1. δ-strontium metasilicate, P_{Si}, site 2i at 0.27 0.77 0.98, in the growth that favours it most: r2SCAN with HSE06 band edges formation energy (EF = Eg/2) 0.19 eV
2. TlNdS2 (space group R-3m), Co on Nd's site, in the growth that favours it most: r2SCAN+rVV10 with HSE06 band edges (remark: further charges may be stable) formation energy (EF = Eg/2) 0.95 eV
3. Ba2YAlSe5 (space group P-1), Zr on Y's site, in the growth that favours it most: r2SCAN+rVV10 with HSE06 band edges (remark: further charges may be stable) formation energy (EF = Eg/2) -0.30 eV
4. 3R β-cuprous thiocyanate (space group R3m), S_{i}, in equilibrium with the phases into which the crystal would decompose: r2SCAN with HSE06 band edges formation energy (EF = Eg/2) 1.35 eV